Crystal; Symmetry; System; Method; Remark; Result
InN; -; (110) film, about 11 Å thick, with Al for the outermost In; PBEsol; -; "average nearest-neighbor distance ⟨d_NN⟩ 2.008 angstrom; thickness between the outermost atoms 8.197 angstrom; first-neighbor distance from a substitutional site to the film's host atoms 1.868 angstrom"
zinc-blende SiGe; -; (1 1 0) slab, 9.8 Å film, hydrogen-capped; HSE06@PBE; -; VBM depth below vacuum 4.83 eV
SnMg₂SiN₄; C2, No. 5; aluminum on the tin site (Al_Sn), 1 in 4; PBEsol+D3(BJ); -; "calculated largest energy gap near the Fermi level 2.276 eV; calculated occupied-unoccupied gap 0.000 eV"
AgBiSeTe; R3m, No. 160; neutral tellurium-on-silver antisite (Te_Ag), 28-atom cell, from the pure elements; MACE-MPA-0 (machine-learned potential); -; defect formation enthalpy ΔH_f 0.84 eV
Al₂CoO₄ spinel; -; neutral aluminum-on-cobalt antisite (Al_Co), 28-atom cell; r²SCAN; doubtful: the moment doesn't fit the electron count, so bands are partly filled on this k-mesh; "total spin magnetic moment of the cell 2.733 μ_B; largest on-site spin moment 2.392 μ_B"
SnSrO₃; R3̄, No. 148; aluminum on the tin site (Al_Sn), 1 in 6; r²SCAN; -; "total spin magnetic moment of the cell 1 μ_B; largest on-site spin moment 0.156 μ_B"
Ag₆AsPS₆; R3, No. 146; -; SCAN; doubtful: it includes the strain energy of another functional's geometry; formation energy per atom -0.16 eV per atom
hexagonal WSi₂; P6₂22, No. 180; vanadium on the tungsten site, 1 in 9; PBEsol; doubtful; substitution energy -0.90 eV
HfZr2TiO8; P2; As substituting for O (site 4 of 4), 12.5% As; PBE; doubtful; "total spin magnetic moment of the cell 0.200 μ_B; largest on-site spin moment 0.043 μ_B"
alpha-V₂O₅; Pmmn, No. 59; (0 1 0) slab, 11.6 Å film; PET-MAD-S 1.6 (machine-learned potential); -; surface formation energy 0.72 J/m²
Nb₂Hf₃C₅; C2/m, No. 12; neutral carbon vacancy defect (v_C) (site 2 of 3), 30-atom cell; r²SCAN; -; "average outward movement of the atoms coordinating the defect site 0.091 angstrom; maximum host-atom displacement 0.091 angstrom"
HgZnCd₂Mg₂O₆; Cm, No. 8; -; PBEsol; -; volume per atom 14.0 Å³/atom